DFT (r2SCAN) predicts that Sn4S3Se5 in P1, #1 has a calculated widest DOS gap near the Fermi level E_F of 1.082 eV and a calculated occupied-unoccupied gap of 1.082 eV.
DFT (r2SCAN) gives the neutral V_{Pt} defect in face-centered cubic Pt (simulation box of 27 atoms) a DOS near E_F (about ±0.4 eV) of 1.399 states/eV per atom.